Simulation summary

## Cu2 Hg1 Tm2(110) surface (P4/mbm)
r²SCAN results
specific surface energy: 1.36 J/m2